Computed values

We ran WC on Pb2Ru in #123 (remark: doubtful: it includes the strain energy of another functional's geometry) and found that its formation energy is 0.36 eV/atom.
We ran vdW-DF-cx on In2N6Sc3Y in #38 and found that its calculated smallest direct gap is 0.865 eV.
When NiPt in #166 is calculated with SevenNet-l3i5 (machine-learned potential), the volume is 13.5 Å³/atom.
When SSn3 in #25 is calculated with DFT (r2SCAN), the lattice constant a is 4.240 Å, the lattice constant b is 5.865 Å, the lattice constant c is 4.359 Å, the density is 5.947 g/cm³, the mean distance to the nearest neighbour is 2.806 Å and the shortest distance from Sn to its first shell of neighbours is 2.657 Å.